DFT results

## R-3m Pt3Te4(0001) on Pnma Sr2Sn(101)
r²SCAN+rVV10 results
shortest distance across: 2.95 Å
interface dipole: 1.84 eV

## 1L-HfSe₂ contacted by ZrSiSe
r²SCAN+rVV10 with HSE06 band edges results
remark: this method failed a lab check: a barrier's change between two contacts, against spectra
electron barrier: 0.303 eV
hole barrier: 0.833 eV

## R-3m KTbS2(10-14) on Fm-3m NaBr(100)
r²SCAN+rVV10 with HSE06 band edges results
remark: 4f levels left out
valence offset (film less substrate): 1.53 eV
conduction offset (film less substrate): -0.67 eV

## Zr₀.₉Al₀.₁O₁.₆₇N₀.₁₉/GaN interface
r²SCAN with hybrid band edges results
remark: a learned potential made the glass
hole barrier: 0.562 eV